r2SCAN ΔSCF on r2SCAN+rVV10 geometries run on hydroxylated α-Al2O3(0001) slab carrying 15.3 bridging OH groups per square nanometer of surface, surface O atom (bonded to H and 2 Al, and to Ti of the adsorbate; donating 2 H bonds to O; level with the adsorbate-free surface's top heavy atom; O-Al 1.89 to 2.00 Å, O-adsorbate Ti 2.12 Å) beside the adsorbed product of the step O-H* + TiCl4 → O-TiCl3* + HCl, coverage 0.73 per nm² (remark: its lab check passed, but had no case like this; the product may have lower forms) finished: core-level O 1s binding energy (from the vacuum level of the adsorbate-free surface, calibrated to one measured line) = 536.15 eV, core-level O 1s binding-energy shift (relative to the substrate's own line) = 1.91 eV, initial-state part of the O 1s shift (relative to the substrate's own line) = 1.63 eV, final-state (screening) part of the O 1s shift (relative to the substrate's own line) = 0.28 eV
PBEsol ΔSCF on r2SCAN+rVV10 geometries run on bare monoclinic HfO2(-111), surface O atom (bonded to H and 2 Hf; donating an H bond to F; 0.1 Å above the adsorbate-free surface's top heavy atom) beside reacted HF (split into F (on Hf) and H (on O)), coverage 0.76 per nm² (remark: its lab check passed, but had no case like this; other products may be lower) finished: core-level O 1s binding energy (from the vacuum level of the adsorbate-free surface, calibrated to one measured line) = 536.84 eV, core-level O 1s binding-energy shift (relative to the substrate's own line) = 1.18 eV
PBEsol ΔSCF on r2SCAN+rVV10 geometries run on (101) surface of α-cristobalite SiO2 with a single-silanol density of 4.9 nm⁻², surface O atom (bonded to H and Si, and to Al of the adsorbate; 0.1 Å below the adsorbate-free surface's top heavy atom) beside the adsorbed product of the step O-AlEt2* + NH3 → O-AlEt(NH2)* + C2H6 (earlier: AlEt3 monomer binds at O-H and loses Et as C2H6), coverage 0.61 per nm² (remark: its lab check passed, but had no case like this; the product may have lower forms) finished: core-level O 1s binding energy (from the vacuum level of the adsorbate-free surface, calibrated to one measured line) = 539.91 eV, core-level O 1s binding-energy shift (relative to the substrate's own line) = 1.96 eV
r2SCAN ΔSCF on r2SCAN+rVV10 geometries run on Ru(0001), with a quarter layer of O in hcp hollows (2×2), surface O atom (bonded to 3 Ru, and to Al of the adsorbate; 0.1 Å above the adsorbate-free surface's top heavy atom) beside intact adsorbed AlMe3, coverage 0.99 per nm² (remark: its lab check passed, but had no case like this; partly dissociated, with a bond stretched by over 18%; at best metastable, as a reacted form is lower) finished: core-level O 1s binding energy (from the Fermi level, calibrated to one measured line) = 530.66 eV